## ordered Sn0.25Si0.75 [R3m], +1.5% [0001] uniaxial strain
DFT-PBEsol results
mean ε_trans: -0.303 %

## KLaRu2O6 [P4/mmm], +1.2% [001] uniaxial strain
DFT-PBE results
mean ε_trans: -0.488 %

## Rh5B4 [P63/mmc], -2% [11-20] uniaxial strain
DFT-PBEsol results
mean ε_trans: 0.861 %

## Al2GaP2As [P3m1], +1% [11-20] uniaxial strain
DFT-PBE results
mean ε_trans: -0.238 %

## SiO2 [Pna21], +2.4% [001] uniaxial strain
DFT-PBEsol results
mean ε_trans: -0.143 %

## ordered MoS0.25Se0.25Te1.5 [P3m1], +1.5% [11-20] uniaxial strain
rev-vdW-DF2 results
mean ε_trans: -0.338 %

## AgIn2Sn2 [I4/mmm], +1% [110] uniaxial strain
DFT-PBEsol results
mean ε_trans: -0.375 %

## SiGe11 [P3m1], -0.75% [11-20] uniaxial strain
DFT-PBE results
mean ε_trans: 0.125 %

## CoNi3Ge2Si2 [P4mm], +0.8% [001] uniaxial strain
DFT-PBEsol results
mean ε_trans: -0.253 %

## ordered MgSn0.5Ge0.5O3 [R3], -1.6% [1-100] uniaxial strain
DFT-PBEsol results
mean ε_trans: 0.471 %

## IrCo3Si4 [R3], -1% [0001] uniaxial strain
DFT-PBE results
mean ε_trans: 0.304 %

## In7P5As2 [R3m], +2.4% uniaxial strain along [0001]
DFT-PBEsol results
mean ε_trans: -0.523 %

## Li2Co3TaO8 [R-3m], +1% [0001] uniaxial strain
DFT-PBEsol results
mean ε_trans: -0.245 %

## ordered Ta0.6Nb0.4C [R-3m], +2% [11-20] uniaxial strain
DFT-PBEsol results
mean ε_trans: -0.481 %

## CaFCl [P63/mmc], +1.5% [1-100] uniaxial strain
DFT-PBE results
mean ε_trans: -0.589 %

## Ruddlesden-Popper Sr2ZrO4, -1.6% [001] uniaxial strain
DFT-PBEsol results
mean ε_trans: 0.398 %

## ReWS2Se2 [P-6m2], +2% uniaxial strain along [1-100]
PBE+D3(BJ) results
mean ε_trans: -0.414 %

## GeGa2Te4 [R-3m], +1.5% uniaxial strain along [0001]
rev-vdW-DF2 results
mean ε_trans: -0.285 %

## YSc2InN4 [I4/mmm], -3% [110] uniaxial strain
DFT-PBE results
mean ε_trans: 0.686 %

## HfO2 [P42/nmc], -1.5% [001] uniaxial strain
DFT-PBEsol results
mean ε_trans: 0.172 %

## Hf4Ti3N7 [R-3m], +4.5% [0001] uniaxial strain
DFT-r2SCAN results
mean ε_trans: -1.206 %

## WMo2 [P-3m1], -1.5% [0001] uniaxial strain
DFT-PBEsol results
mean ε_trans: 0.474 %

## ordered Si0.5Ge0.25Sn0.25 [P3m1], -1.6% [11-20] uniaxial strain
DFT-PBEsol results
mean ε_trans: 0.351 %

## LaNi2P2 [I4/mmm], +2% [110] uniaxial strain
DFT-PBE results
mean ε_trans: -0.647 %

## Zr2Rh2BiSb [R3m], +1.5% [0001] uniaxial strain
DFT-PBE results
mean ε_trans: -0.447 %

## ordered AlAs0.5Sb0.5 [R3m], +1% [11-20] uniaxial strain
DFT-PBE results
mean ε_trans: -0.239 %

## LaScNb2O8 [I-4], -1.5% [001] uniaxial strain
DFT-PBEsol results
mean ε_trans: 0.357 %

## NbRuB [P-62m], +1.5% uniaxial strain along [11-20]
DFT-PBE results
mean ε_trans: -0.477 %

## RuIrNiCu [Pmm2], -1.5% [100] uniaxial strain
DFT-PBE results
remark: doubtful
mean ε_trans: 0.422 %

## CuGaCr2Se6 [R3], +1% uniaxial strain along [0001]
DFT-PBEsol results
mean ε_trans: -0.156 %

## LuAuGe [P63mc], -0.75% uniaxial strain along [11-20]
DFT-PBE results
mean ε_trans: 0.288 %

## Mo4SeTe7 [P3m1], -0.5% uniaxial strain along [1-100]
rev-vdW-DF2 results
mean ε_trans: 0.096 %